Computed values

Compound & Symmetry & Case & Method & Remark & Result \\
\hline
NiGe & Pnma & MnP-type structure, axes b < a < c, in shear on (101) along [010], other stresses relaxed & r2SCAN & the structure may change to another form before the highest stress & distance between the Ni-Ni neighbours that the load stretches most (at 21% shear strain) 3.735 Å; distance between the Ni-Ni neighbours that the load stretches most (at 21.4% shear strain) 3.767 Å; distance between the Ni-Ni neighbours that the load stretches most (at 22.8% shear strain) 3.920 Å; distance between the Ni-Ni neighbours that the load stretches most (at 24.5% shear strain) 3.953 Å \\
nickel monoaluminide & Pm$\bar{3}$m, cubic & under a constant hydrostatic tension of 2 GPa, in tension along [100], other stresses relaxed, stress and strain counted from the hydrostatic state & r2SCAN & past the first instability in r2SCAN & distance between the Ni-Ni neighbours that the load stretches most (at 55% tensile strain) 4.451 Å; distance between the Ni-Ni neighbours that the load stretches most (at 57.5% tensile strain) 4.522 Å; distance between the Ni-Ni neighbours that the load stretches most (at 60% tensile strain) 4.594 Å; distance between the Ni-Ni neighbours that the load stretches most (at 62.5% tensile strain) 4.666 Å; distance between the Ni-Ni neighbours that the load stretches most (at 65% tensile strain) 4.738 Å; distance between the Ni-Ni neighbours that the load stretches most (at 67.5% tensile strain) 4.810 Å \\